Simulation summary

Task: estimate the Boltzmann transport with scattering in proportion to the density of states (r²SCAN's bands fitted to HSE06's, with spin-orbit coupling) result for Mg3PbO (Pm-3m) (temperature: 300, bands: hse06, doping: 20).
Answer: Seebeck coefficient α with DOS-proportional scattering at an n-type carrier density of 10²⁰ cm⁻³ and 300 K -20 uV/K and S (p = 10²⁰ cm⁻³, T = 300 K, τ⁻¹ ∝ DOS) 11 uV/K

Task: estimate the r2SCAN result for Cu5Si3 (P63/mcm).
Answer: total magnetic moment per atom 0.00 Bohr magnetons per atom

Q: What does HSE06 give for 4H-aluminium nitride?
A: The theoretical band-gap energy is 5.31 eV.
In the lab, AlN (4H, P63mc) shows a band gap of 5.9 eV (film, 298 K, approximate value, epitaxial layer on 4H-SiC, reflectance spectra).

Task: estimate the r²SCAN, quasi-harmonic to first order result for Suzuki-type Li6MgBr8 (Fm-3m).
Answer: r²SCAN orientation-averaged coefficient of linear thermal expansion at 300 K 48.6 10⁻⁶/K, mode-averaged Grüneisen parameter at 300 K calculated with the r²SCAN functional 1.93 and thermal pressure coefficient αK_T at 300 K calculated with r²SCAN 3.40 MPa/K